Simulation summary

| formula | space group | method | remark | energy relative to the octahedral (1T) structure [meV/atom] |
|---|---|---|---|---|
| HfSe<sub>2</sub> (hafnium selenide) | #194 | revTPSS | doubtful: it includes the strain energy of another functional's geometry | 174.6 |